compound & space group & case & functional & remark & result \\
\hline
Mn$_{3}$Fe$_{2}$Si$_{3}$ & #193 & Bi substitutional on Si (Bi$_{Si}$), dopant: Bi, 16.7% & WC & - & density of states N(E) averaged over approximately E$_{F}$ ± 0.4 eV 0.729 states/eV per atom; spin polarization around the Fermi energy -35.93 %; total spin magnetic moment of the cell 23.79 μB; maximum spin magnetic moment on a single atom 3.405 μB \\
Y$_{4}$Au$_{3}$Zn & #123 & - & HSE06 hybrid DFT & - & density of states N(E) averaged over approximately E$_{F}$ ± 0.4 eV 0.471 states/eV per atom \\
Ti3WMo2B4 & Amm2 & neutral Mo-on-Ti antisite (10-fold site), 30-atom cell & AM05 & - & density of states N(E) averaged over approximately E$_{F}$ ± 0.4 eV 0.336 states/eV per atom \\
Mg5Si3 & I4/mcm & Pb substituting for Si (5-fold site), 8.33% Pb & DFT (PBEsol) & - & density of states N(E) averaged over approximately E$_{F}$ ± 0.4 eV 0.366 states/eV per atom \\
KBaTa$_{2}$O$_{6}$ & #225 & - & DFT (PBEsol) & - & density of states N(E) averaged over approximately E$_{F}$ ± 0.4 eV 0.168 states/eV per atom \\
BaSn4Sb2 & R-3m & - & HSE06 hybrid DFT & doubtful & density of states N(E) averaged over approximately E$_{F}$ ± 0.4 eV 0.484 states/eV per atom \\
Ca$_{3}$Cu$_{4}$Ga$_{4}$ & #217 & Zn substitutional on Cu (Zn$_{Cu}$), on 1 of 16 sublattice sites & HSE12 & - & density of states N(E) averaged over approximately E$_{F}$ ± 0.4 eV 0.330 states/eV per atom \\
AgAl & #227 & - & rMS-RPBEl & - & density of states N(E) averaged over approximately E$_{F}$ ± 0.4 eV 0.345 states/eV per atom \\